First-principles data

Within LAK on r2SCAN geometries, InAlP2 (P-4m2) with Ge on 12.5% of the Al sites (1.4×10²¹ cm⁻³) (ordered alloy, periodic array of neutral dopants, at the undoped r2SCAN lattice, no spin-orbit coupling) (remark: not checked against measurements) is found to have an energy of the conduction valley at 0.21 of the way from Γ to Z relative to the band edge (undoped host) of 0.137 eV, a change on doping in the energy of the conduction valley at 0.21 of the way from Γ to Z relative to the band edge of -0.079 eV, an energy of the conduction valley at R relative to the band edge (undoped host) of 0.324 eV and a change on doping in the energy of the conduction valley at R relative to the band edge of 0.018 eV.
carbon-doped InAlP₂ (P-4m2) with [C_Al] = 1.4×10²¹ cm⁻³ (12.5% of that sublattice) (chemically ordered alloy, supercell of neutral dopants, lattice constants from undoped r2SCAN, m dopant site, SOC not included) was studied in LAK on r2SCAN geometries (remark: not checked against measurements; another form is close in energy, and other methods may prefer it), where its energy of the conduction valley at 0.21 of the way from Γ to Z relative to the band edge (undoped host) equals 0.137 eV, its change on doping in the energy of the conduction valley at 0.21 of the way from Γ to Z relative to the band edge equals -0.035 eV and its energy of the conduction valley at R relative to the band edge (undoped host) equals 0.324 eV.
heavily Be-doped InAlP₂ (P-4m2) with 3.12% substitution on the Al sublattice (3.4×10²⁰ cm⁻³) (ordered alloy supercell, periodic charge-neutral doping, pristine r2SCAN lattice constants, SOC not included) was studied in LAK on r2SCAN geometries (remark: not checked against measurements), where its energy of the conduction valley at 0.21 of the way from Γ to Z relative to the band edge (undoped host) equals 0.137 eV, its change on doping in the energy of the conduction valley at 0.21 of the way from Γ to Z relative to the band edge equals -0.006 eV, its energy of the conduction valley at R relative to the band edge (undoped host) equals 0.323 eV and its change on doping in the energy of the conduction valley at R relative to the band edge equals -0.018 eV.
Within TASK on r2SCAN geometries, heavily Si-doped InAlP₂ (P-4m2) with 6.25% substitution on the Al sublattice (6.8×10²⁰ cm⁻³) (ordered alloy supercell, periodic charge-neutral doping, pristine r2SCAN lattice constants, SOC not included) (remark: not checked against measurements) is found to have an energy of the conduction valley at 0.21 of the way from Γ to Z relative to the band edge (undoped host) of 0.108 eV, a change on doping in the energy of the conduction valley at 0.21 of the way from Γ to Z relative to the band edge of -0.038 eV, an energy of the conduction valley at R relative to the band edge (undoped host) of 0.103 eV and a change on doping in the energy of the conduction valley at R relative to the band edge of -0.001 eV.